Calculated properties

The Be_C–Mg_C center in diamond (C) (charge 0, spin 1, about C3v symmetry, nucleus: Be with 6 C at 1.63 to 1.89 Å and 1 Mg at 1.90 Å, part of the defect, 3.47 Å from the atom with the most spin) was studied in DFT-HSE06, where its ⁹Be Fermi contact parameter equals 0.59 MHz, its ⁹Be dipolar HFC constant A_dip (A∥ = A_iso + 2A_dip) equals -0.12 MHz, its beryllium-9 nuclear quadrupole coupling constant (NQCC) equals 1.91 MHz, its ηQ equals 0.00, its local spin population from Voronoi analysis equals 0.004 electrons and its net s-electron spin within the atom's projector augmented-wave sphere equals -0.001 electrons.